Simulation summary

When rhombohedral RbZn4Bi3 (R-3m) is calculated with GGA-PBE, the net moment is 0.00 μB per atom.